Computed values

Sn3GeO8 (space group #12) was studied in PBE+D3(BJ), where its computed width of the largest electronic gap close to E_F equals 0.985 eV and its computed energy separation between the highest filled and lowest empty states equals 0.985 eV.
Ba2CuO2Cl (space group #166) was studied in r²SCAN+rVV10, where its computed width of the largest electronic gap close to E_F equals 2.571 eV and its computed energy separation between the highest filled and lowest empty states equals 2.571 eV.